Calculated properties

* Ba3Pd2P2 [Immm]: HSE06 computed band gap E_g 0.0 eV